amorphous Ga-Zn oxide (Ga:Zn = 1:5), O atom (bonded to 4 Zn; 2.82 Å from the defect) at an O vacancy (charge +2; the missing O was bonded to 4 Zn; nearest metals Zn at 1.6 Å, Zn at 1.9 Å, Zn at 2.2 Å, Zn at 2.5 Å and Zn at 3.1 Å) by r²SCAN (remark: not checked against measurements; a learned potential made the glass; includes a lasting rearrangement of the glass; without the cell's charged background, about 0.2 eV higher per unit of positive charge; with the core hole its sign may differ) -> initial-state O 1s core-level binding energy shift relative to the O average in the defect-free film 0.39 eV, initial-state chemical shift of the O 1s XPS binding energy from the same atom's defect-free value 0.19 eV
amorphous oxide of In and Zn in the atomic ratio 1:1, O atom (bonded to 2 In and 2 Zn; 3.72 Å from the defect) at an O vacancy with one H 4.1 Å away (charge -1; as H on metal; the missing O was bonded to 2 In and 2 Zn; the metals nearest to the vacant site are Zn at 1.6 Å, In at 1.8 Å, In at 2.5 Å, In at 3.1 Å and Zn at 3.3 Å) by r²SCAN (remark: not checked against measurements; a learned potential made the glass; metals trap two of the electrons, and in HSE06 such forms are almost never as stable as charge +1; without the cell's charged background, about 0.2 eV higher per unit of positive charge; with the core hole its sign may differ) -> initial-state O 1s core-level binding energy shift relative to the O average in the defect-free film 0.50 eV, initial-state chemical shift of the O 1s XPS binding energy from the same atom's defect-free value 0.03 eV
amorphous indium gallium zinc oxide with an atomic ratio of In:Ga:Zn = 1:3:6, O atom (bonded to 1 In and 3 Zn; 3.19 Å from the defect) at an O vacancy holding two H (charge +2; as one H on metal and a hydroxyl; the missing O was bonded to 2 Ga and 1 Zn; nearest metals Ga at 1.8 Å, Ga at 1.9 Å, Zn at 2.6 Å, Zn at 3.2 Å and Ga at 3.4 Å) by r²SCAN (remark: not checked against measurements; a learned potential made the glass; without the cell's charged background, about 0.2 eV higher per unit of positive charge; with the core hole its sign may differ) -> initial-state O 1s core-level binding energy shift relative to the O average in the defect-free film 0.04 eV, initial-state chemical shift of the O 1s XPS binding energy from the same atom's defect-free value 0.33 eV
amorphous In2O3, O atom (bonded to 4 In; 3.21 Å from the defect) at interstitial H (charge -1; as H on metal; nearest metals In at 1.9 Å, In at 2.0 Å, In at 2.9 Å, In at 3.3 Å and In at 3.4 Å) by r²SCAN (remark: not checked against measurements; a learned potential made the glass; the structure isn't a minimum in HSE06; usually not the lowest form at this charge; without the cell's charged background, about 0.2 eV higher per unit of positive charge; with the core hole its sign may differ) -> initial-state O 1s core-level binding energy shift relative to the O average in the defect-free film 0.01 eV, initial-state chemical shift of the O 1s XPS binding energy from the same atom's defect-free value -0.27 eV
amorphous Ga-Zn oxide (Ga:Zn = 2:1), O atom (bonded to 2 Ga and 1 Zn; 2.78 Å from the defect) at interstitial H (charge -1; as H on metal; nearest metals Ga at 1.6 Å, Zn at 2.1 Å, Zn at 2.8 Å, Ga at 2.9 Å and Zn at 3.5 Å) by r²SCAN (remark: not checked against measurements; a learned potential made the glass; usually not the lowest form at this charge; includes a lasting rearrangement of the glass; without the cell's charged background, about 0.2 eV higher per unit of positive charge; with the core hole its sign may differ) -> initial-state O 1s core-level binding energy shift relative to the O average in the defect-free film -0.47 eV, initial-state chemical shift of the O 1s XPS binding energy from the same atom's defect-free value -0.09 eV
amorphous oxide of In and Ga in the atomic ratio 1:1, O atom (bonded to 1 In and 2 Ga; 3.51 Å from the defect) at an O vacancy with one H 2.6 Å away (charge -1; as H on metal; the missing O was bonded to 2 In and 1 Ga; the metals nearest to the vacant site are Ga at 1.6 Å, In at 1.9 Å, In at 2.0 Å, Ga at 3.6 Å and In at 3.7 Å) by r²SCAN (remark: not checked against measurements; a learned potential made the glass; metals trap two of the electrons, and in HSE06 such forms are almost never as stable as charge +1; without the cell's charged background, about 0.2 eV higher per unit of positive charge; with the core hole its sign may differ) -> initial-state O 1s core-level binding energy shift relative to the O average in the defect-free film -0.12 eV, initial-state chemical shift of the O 1s XPS binding energy from the same atom's defect-free value -0.14 eV
amorphous oxide of In and Ga in the atomic ratio 1:2, O atom (neighbours Ga at 1.82 Å (which has 4 O), Ga at 1.83 Å (4 O), In at 2.32 Å (5 O); 3.37 Å from the defect) at an O vacancy holding one H (charge +1; as H on metal; the missing O was bonded to 1 In and 2 Ga; nearest metals Ga at 1.9 Å, In at 2.2 Å, Ga at 2.3 Å, Ga at 3.1 Å and Ga at 3.7 Å) by r²SCAN (remark: not checked against measurements; a learned potential made the glass; without the cell's charged background, about 0.2 eV higher per unit of positive charge; with the core hole its sign may differ) -> initial-state O 1s core-level binding energy shift relative to the O average in the defect-free film 0.14 eV, initial-state chemical shift of the O 1s XPS binding energy from the same atom's defect-free value 0.45 eV
amorphous oxide of In and Ga in the atomic ratio 3:1, O atom (bonded to 2 In and 2 Ga; 3.77 Å from the defect) at interstitial H (charge -1; as a hydroxyl; nearest metals Ga at 2.3 Å, In at 2.4 Å, Ga at 2.6 Å, In at 2.6 Å and In at 3.4 Å) by r²SCAN (remark: not checked against measurements; a learned potential made the glass; it may ionize in a larger cell; metals trap two of the electrons, and in HSE06 such forms are almost never as stable as charge +1; without the cell's charged background, about 0.2 eV higher per unit of positive charge; with the core hole its sign may differ) -> initial-state O 1s core-level binding energy shift relative to the O average in the defect-free film 0.38 eV, initial-state chemical shift of the O 1s XPS binding energy from the same atom's defect-free value -0.11 eV
amorphous indium gallium zinc oxide with an atomic ratio of In:Ga:Zn = 5:1:6, O atom (bonded to 1 In, 1 Ga and 2 Zn; 2.90 Å from the defect) at interstitial H (charge -1; as a hydroxyl; nearest metals Zn at 2.4 Å, Zn at 2.4 Å, Zn at 2.4 Å, Ga at 2.6 Å and In at 2.7 Å) by r²SCAN (remark: not checked against measurements; a learned potential made the glass; it may ionize in a larger cell; metals trap two of the electrons, and in HSE06 such forms are almost never as stable as charge +1; includes a lasting rearrangement of the glass; without the cell's charged background, about 0.2 eV higher per unit of positive charge; with the core hole its sign may differ) -> initial-state O 1s core-level binding energy shift relative to the O average in the defect-free film 0.20 eV, initial-state chemical shift of the O 1s XPS binding energy from the same atom's defect-free value 0.01 eV
amorphous oxide of Ga and Zn in the atomic ratio 5:1, O atom (bonded to 3 Ga; 3.74 Å from the defect) at interstitial H (charge -1; as H on metal; nearest metals Ga at 1.5 Å, Zn at 2.0 Å, Ga at 3.0 Å, Ga at 3.3 Å and Ga at 3.3 Å) by r²SCAN (remark: not checked against measurements; a learned potential made the glass; usually not the lowest form at this charge; includes a lasting rearrangement of the glass; without the cell's charged background, about 0.2 eV higher per unit of positive charge; with the core hole its sign may differ) -> initial-state O 1s core-level binding energy shift relative to the O average in the defect-free film -0.12 eV, initial-state chemical shift of the O 1s XPS binding energy from the same atom's defect-free value -0.04 eV
amorphous In-Zn oxide (In:Zn = 2:1), O atom (bonded to 4 Zn; 3.75 Å from the defect) at interstitial H (charge -1; as a hydroxyl; nearest metals Zn at 2.4 Å, In at 2.8 Å, In at 2.9 Å, In at 3.0 Å and In at 3.1 Å) by r²SCAN (remark: not checked against measurements; a learned potential made the glass; metals trap two of the electrons, and in HSE06 such forms are almost never as stable as charge +1; without the cell's charged background, about 0.2 eV higher per unit of positive charge; with the core hole its sign may differ) -> initial-state O 1s core-level binding energy shift relative to the O average in the defect-free film 0.14 eV, initial-state chemical shift of the O 1s XPS binding energy from the same atom's defect-free value 0.16 eV
amorphous oxide of In and Ga in the atomic ratio 2:1, O atom (bonded to 3 In and 1 Ga; 2.72 Å from the defect) at an O vacancy (charge +2; the missing O was bonded to 3 In; nearest metals In at 2.2 Å, In at 2.3 Å, In at 2.5 Å, In at 3.4 Å and In at 3.4 Å) by r²SCAN (remark: not checked against measurements; a learned potential made the glass; without the cell's charged background, about 0.2 eV higher per unit of positive charge; with the core hole its sign may differ) -> initial-state O 1s core-level binding energy shift relative to the O average in the defect-free film 0.39 eV, initial-state chemical shift of the O 1s XPS binding energy from the same atom's defect-free value 0.36 eV